GGA-PBEsol gives IrPdCo2Si2 (P4mm) a shear sound speed (polycrystalline) of 2.740 km s⁻¹ and a Debye temperature from elastic wave velocities of 398.4 K.

r²SCAN gives BaAlInPo4 (#23) a shear sound speed (polycrystalline) of 1.387 km s⁻¹ and a Debye temperature from elastic wave velocities of 134.3 K.

PET-OMat-S (machine-learned potential) predicts that Mn2Al3Cd9 (C2) has a shear sound speed (polycrystalline) of 1.735 km s⁻¹ and a Debye temperature from elastic wave velocities of 215.3 K.

PET-OMat-S (machine-learned potential) predicts that Ti12Al3CdP2 (P-6) has a shear sound speed (polycrystalline) of 3.351 km s⁻¹ and a Debye temperature from elastic wave velocities of 436.8 K.

r²SCAN gives La5PbSiO12 (#5) a shear sound speed (polycrystalline) of 2.834 km s⁻¹ and a Debye temperature from elastic wave velocities of 380.0 K.

SevenNet-0 (machine-learned potential) predicts that Y8O3N (#21) has a shear sound speed (polycrystalline) of 2.549 km s⁻¹ and a Debye temperature from elastic wave velocities of 312.8 K.

GGA-PBEsol gives MgCd2Sc6In3 (#12) a shear sound speed (polycrystalline) of 2.458 km s⁻¹ and a Debye temperature from elastic wave velocities of 293.9 K.

PET-OMAD-S (machine-learned potential) predicts that Zr3TiPt4Pd8 (#139) has a shear sound speed (polycrystalline) of 2.659 km s⁻¹ and a Debye temperature from elastic wave velocities of 354.9 K.

SevenNet-0 (machine-learned potential) predicts that Pd2Co2Ni2Si2Ge (#6) has a shear sound speed (polycrystalline) of 2.340 km s⁻¹ and a Debye temperature from elastic wave velocities of 339.1 K.

HSE gives ordered ZrTe0.5Se0.5 (#38) a shear sound speed (polycrystalline) of 3.076 km s⁻¹ and a Debye temperature from elastic wave velocities of 364.6 K.

PET-OMAD-S (machine-learned potential) predicts that Pb6Sn6S8TeSe3 (#8) has a shear sound speed (polycrystalline) of 1.901 km s⁻¹ and a Debye temperature from elastic wave velocities of 213.5 K.

GGA-PBEsol predicts that NbFe3Ga2 (#164) has a shear sound speed (polycrystalline) of 3.426 km s⁻¹ and a Debye temperature from elastic wave velocities of 494.0 K.